Calculated properties

- amorphous oxide of In and Ga in the atomic ratio 2:1, 24 Ga atoms, melt-quench model no. 5, without defects: r2SCAN (remark: such values missed their lab check; a learned potential made the glass) mean size of the quadrupole coupling C_Q of ⁷¹Ga (over all) 18.1 MHz, mean size of the quadrupole coupling C_Q of ⁷¹Ga (over the 10 bonded to 4 O) 20.1 MHz, mean size of the quadrupole coupling C_Q of ⁷¹Ga (over the 13 bonded to 5 O) 17.0 MHz